## H₂P₂ZrO₆, F incorporated on the O sublattice (F_{O}) in a sheet, site fraction 1/18
PBEsol results
calculated widest gap near the Fermi level: 4.367 eV
calculated gap between filled and empty levels: 0.034 eV